| compound | space group | system | functional | remark | result |
|---|---|---|---|---|---|
| BaZn2AlGe(100) | I4mm, No. 107 | 8.9 Å slab | DFT (PBEsol) | - | density of states N(E) averaged over approximately EF ± 0.2 eV 0.470 states/eV per atom |
| ScRuNiSi2(100) | I-4m2, No. 119 | 9.6 Å slab | DFT (PBEsol) | - | density of states N(E) averaged over approximately EF ± 0.2 eV 0.543 states/eV per atom |
| Co2Pd6Ni(100) | Fmmm, No. 69 | 7.6 Å slab | hybrid DFT (HSE06) | doubtful: the cells may be in different spin or electronic states, so their differences needn't come from the stated change | density of states N(E) averaged over approximately EF ± 0.2 eV 0.359 states/eV per atom; DOS spin polarization near EF -19.43 %; largest local spin magnetic moment μ_spin 2.570 μB |
| Ag2Cu3Al(001) | P2/m, No. 10 | 13.1 Å slab | hybrid DFT (HSE06) | - | density of states N(E) averaged over approximately EF ± 0.2 eV 0.234 states/eV per atom |
| FeCo4Ni8 | C2/m | (110) surface, 9.5 Å film | DFT (PBEsol) | - | density of states N(E) averaged over approximately EF ± 0.2 eV 1.239 states/eV per atom; DOS spin polarization near EF -75.12 %; largest local spin magnetic moment μ_spin 2.772 μB |
| FePd2Au(110) | P4/mmm, No. 123 | 3.9 Å slab | rMS-RPBEl | - | density of states N(E) averaged over approximately EF ± 0.2 eV 0.623 states/eV per atom; DOS spin polarization near EF -39.44 %; largest local spin magnetic moment μ_spin 3.334 μB |
| Sc3AgIn2(10-10) | P-3m1, No. 164 | 12.8 Å slab | DFT (r2SCAN) | - | density of states N(E) averaged over approximately EF ± 0.2 eV 0.804 states/eV per atom |
| La2Ir(10-10) | P-3m1, No. 164 | 3.6 Å slab | vdW-DF | - | density of states N(E) averaged over approximately EF ± 0.2 eV 1.720 states/eV per atom |
| Sc3NiZn2 | Cmmm, No. 65 | - | MS-PBEl | - | density of states N(E) averaged over approximately EF ± 0.2 eV 0.670 states/eV per atom |
| ZrW2MoN2(110) | P4mm, No. 99 | 6.4 Å slab | DFT (PBEsol) | - | density of states N(E) averaged over approximately EF ± 0.2 eV 0.728 states/eV per atom |
| Sc3Cu3SiGe2 | P-62m | (10-10) surface, 16.7 Å film | DFT-LDA | - | density of states N(E) averaged over approximately EF ± 0.2 eV 0.293 states/eV per atom |
| CaAu2Zn5(010) | Immm, No. 71 | 11.1 Å slab | DFT (r2SCAN) | - | density of states N(E) averaged over approximately EF ± 0.2 eV 0.375 states/eV per atom |